Within rev-vdW-DF2, the reaction AlH(CH3)2* → AlH(CH3)* + CH3* on Al-terminated γ-TiAl(110) precovered with 7.3 I per nm² (in-plane cell area 1.37 nm²) (remark: this method missed its lab check on clean surfaces' barriers; the layer has a lower arrangement that the search missed; the barrier may be too high, as the path starts above the reactants' lowest state; the surface itself rearranges; counts from the reactant's rearranged layer; the top may be too high, as its layer is in a higher form than the reactant's; the search may have missed a lower arrangement of the layer; may include a further rebuilding of the surface; any barrier to entering the layer is left out; no saddle was found on the path) is found to have an E_max of the proposed path vs. gas-phase reactant of 0.19 eV.
Within rev-vdW-DF2, CH3_ad → CH2_ad + H_ad on Ru(10-15) with a pre-existing CH3 adlayer of density 7.4 nm⁻² (in-plane cell area 1.35 nm²) (remark: not checked against measurements) is found to have a ΔE_r (each adsorbed species calculated separately) of -0.23 eV.
Ni on Ga's site in wurtzite GaN (P63mc) (charge -1, 2 unpaired electrons, no free-carrier scattering, averaged over directions) was studied in HSE06 (partly with r2SCAN force constants) + T-matrix and Boltzmann transport (remark: the same calculation in r2SCAN missed its lab check on dopants that give free carriers; the defect's scattering is probably a little low; leaves out scattering by the defect's spin or reorientation; from a small supercell, whose images affect the defect strongly), where its lattice heat conductivity for 1 × 10¹⁷ defects per cubic centimetre at 300 K equals 238 W/m·K, its κ_lat(300 K) at a defect concentration of 1×10¹⁸ cm⁻³ equals 235 W/m·K, its lattice thermal conductivity κ_l (300 K, 1e19 defects/cm³) equals 212 W/m·K, its lattice thermal conductivity (LTC) with 1 × 10^20 defects/cm^3 at T = 300 K equals 130 W/m·K and its phonon thermal conductivity at 300 K and a defect density of 1 × 10²¹ cm⁻³ equals 45.0 W/m·K.
Interstitial O next to interstitial O in InGaZnO4 (P2/m) (with its cations ordered, net spin 0 μB at charge +2 and 1 μB at charge +1, in a metastable form at charge +2) was studied in HISS (remark: a lower electronic state was found; one charge is never the lowest (negative U); the pair isn't bound at some charges; one vibration describes it poorly; such barriers missed their lab check, and real ones can be far lower), where its ΔE_b for electron capture, q = +2 (classical, from potential energy curves along the configuration coordinate) equals 0.19 eV and its classical activation energy for hole capture at charge +1, from the CC diagram equals 0.60 eV.
An O atom (bonded to 3 In; 3.05 Å from the defect) at an O vacancy holding one H (charge +1; as H on metal; the missing O was bonded to 4 In; nearest metals In at 2.1 Å, In at 2.3 Å, In at 2.3 Å, In at 2.5 Å and In at 3.1 Å) in amorphous In-Ga-Zn oxide (In:Ga:Zn = 3:1:1) was studied in HSE06 on r2SCAN geometries (remark: such values missed their lab check; a learned potential made the glass), where its ¹⁷O quadrupole coupling C_Q (eQV_zz/h) equals 4.54 MHz.
The band of the Ru-C stretch of CH bonded to two C and Ru (mixed with the skeletal bend at CH bonded to two C and Ru; one mode per cell) at the reacting site after the step Ru(chd)(CO)3 → Ru(chd)(CO)2* + CO (chd = 1,3-cyclohexadiene) on α-cristobalite SiO2(101) with 4.9 single silanols per nm² (1.6 nm² cell) was studied in r2SCAN+rVV10 (remark: the product may have lower forms), where its average interatomic distance in the bonds that stretch equals 2.125 Å and its Cartesian interatomic force constant along the bond equals 7.6 eV/Å².
Within RPBE//rev-vdW-DF2, the reaction HCOOH* → HCO* + OH* on Ir(111) precovered with 2.5 Me-amd per nm² (1.61 nm² cell, Me-amd: N,N'-dimethylacetamidinate) (remark: not checked against measurements) is found to have a ΔE_r (each adsorbed species calculated separately) of 0.57 eV.
The 10 non-hydroxyl O atoms (those within 4 Å of the defect) at interstitial H (charge -1; as a hydroxyl; nearest metals Zn at 2.4 Å, Zn at 2.5 Å, Ga at 2.6 Å, Ga at 2.8 Å and Zn at 3.0 Å) in amorphous oxide of Ga and Zn in the atomic ratio 1:1 was studied in r²SCAN (remark: not checked against measurements; a learned potential made the glass; metals trap two of the electrons; includes a lasting rearrangement of the glass; without the cell's charged background, about 0.2 eV higher per unit of positive charge), where its average defect-induced change in the initial-state O 1s binding energy of the same atoms equals -0.20 eV.